The reaction N-H* + Hf(NEt2)4 → N-Hf(NEt2)3* + HNEt2 (first ligand exchange) on β-Si3N4(0001) terminated with 6.0 NH2 and 6.0 NH groups per nm² (1.50 nm² simulation cell) was studied in r²SCAN+rVV10, where its new Hf-N bond length in the product equals 2.07 Å.
Within r²SCAN+rVV10, the reaction N-H* + HfCl4 → N-HfCl3* + HCl (first ligand exchange) on AlN(10-10) fully covered by NH2 on the top Al sites and H on the top N sites, one per site (0.93 nm² simulation cell) (remark: other bonds change too) is found to have a new Hf-N bond length in the product of 1.96 Å.